| compound | space group | functional | mean distance from the V site to its 6 nearest neighbours [Å] |
|---|---|---|---|
| VMo$_{3}$SSe$_{7}$ | Pm | r2SCAN+D3(BJ) | 2.471 |
| VSn2S3Te2Se | Cm | rev-vdW-DF2 | 2.487 |
| Sn$_{2}$VSe$_{5}$S | Cm | r2SCAN+D3(BJ) | 2.517 |
| V4S2Te3Se3 | Pm | r2SCAN+rVV10 | 2.542 |
| V2ReS3Se3 | No. 8 | r2SCAN+D3(BJ) | 2.392 |
| V2ReS6 | No. 8 | r2SCAN+D3(BJ) | 2.335 |
| V$_{3}$HfSSe$_{7}$ | Cm | r2SCAN+rVV10 | 2.511 |
| VSn2PtS8 | P2/m | r2SCAN+rVV10 | 2.418 |
| silver metavanadate | C2/m | r²SCAN | 2.040 |
| ordered Hf$_{0.5}$Zr$_{0.5}$VCN | C2/m | r²SCAN | 2.161 |
| TaV$_{5}$O$_{12}$ | C2/m | r²SCAN | 1.942 |
| HfV$_{2}$N$_{3}$ | P2$_{1}$/m | PBEsol | 2.104 |